HSE06 run on PbCu2GeS4 [P3121, #152] finished: theoretical bandgap energy = 2.0 eV; vs experiment: PbCu2GeS4 (trigonal): band gap 1.55 eV
r2SCANh run on ScAlCO [R-3m] finished: theoretical bandgap energy = 1.2 eV
r2SCAN+U run on Bi2MnO6 [P312] finished: theoretical bandgap energy = 1.2 eV
HSE06 run on CsCl-type RbCl finished: theoretical bandgap energy = 6.5 eV; vs experiment: RbCl (NaCl type, Fm-3m): band gap 8.2 eV
r2SCAN+rVV10 run on ScOF [Pca21, #29] finished: theoretical bandgap energy = 5.0 eV
r2SCAN+rVV10 run on YHSe [P-6m2, #187] finished: theoretical bandgap energy = 2.0 eV
HSE06 run on SmSc(BO3)2 [R-3, #148] (remark: 4f levels left out) finished: theoretical bandgap energy = 6.6 eV
HSE06 run on Al2SnO4 [R3, #146] finished: theoretical bandgap energy = 4.8 eV
HSE06 run on IrB3S3 [Cm] finished: theoretical bandgap energy = 3.3 eV
DD-r2SCANH with spin-orbit coupling run on InTiSBr5 [P2/m] finished: theoretical bandgap energy = 3.3 eV
r²SCAN run on SrCaSiSe2S2 [Pnma, #62] finished: theoretical bandgap energy = 3.1 eV
HSE06 run on YNbN2Cl2 [I4mm, #107] finished: theoretical bandgap energy = 1.7 eV
HSE06 run on BiCdSbO6 [P312] finished: theoretical bandgap energy = 2.2 eV
HSE06 run on UWO6 [Fm-3m, #225] finished: theoretical bandgap energy = 3.1 eV
HSE06 run on PbTa2O6 [Amm2, #38] finished: theoretical bandgap energy = 3.6 eV
HSE06+D3 run on YBi4O4Cl7 [P-1, #2] finished: theoretical bandgap energy = 4.0 eV
HSE06 run on CaGa2O4 [Fd-3m, #227] finished: theoretical bandgap energy = 4.5 eV
HSE06 run on In2TeSe4 [I4/m, #87] finished: theoretical bandgap energy = 2.0 eV
HSE06 run on Li2ZrF6 [P-31m] finished: theoretical bandgap energy = 9.0 eV
r²SCAN run on NaNb3O3 [Pm-3m, #221] finished: theoretical bandgap energy = 0.0 eV
r²SCAN run on MgRhSb [F-43m, #216] finished: theoretical bandgap energy = 0.0 eV
r²SCAN run on SrSi4O9 [P-6c2, #188] finished: theoretical bandgap energy = 5.1 eV
r²SCAN run on NaHgPO4 [Cmcm, #63] finished: theoretical bandgap energy = 2.2 eV
r²SCAN run on Gd2Ni [P63/mmc, #194] finished: theoretical bandgap energy = 0.0 eV
HSE06 run on LiLaSiSe4 [Ama2, #40] finished: theoretical bandgap energy = 2.7 eV
rev-vdW-DF2 run on PbIO2Cl [I4mm] finished: theoretical bandgap energy = 0.0 eV
r²SCAN run on Sr3BeO3Te [P63/mmc] finished: theoretical bandgap energy = 3.0 eV
DD-r2SCANH with spin-orbit coupling run on ThNBr [P4/nmm] finished: theoretical bandgap energy = 4.1 eV
GW (G0W0@r2SCAN) run on Y2BrF5 [P21/c, #14] finished: theoretical bandgap energy = 7.8 eV
r²SCAN run on Hf2Tl2B [P-3m1, #164] finished: theoretical bandgap energy = 0.0 eV
r2SCAN+rVV10 run on YSbSe [I4/mmm] finished: theoretical bandgap energy = 0.0 eV
r²SCAN run on BaTiRh [P4/nmm] finished: theoretical bandgap energy = 0.0 eV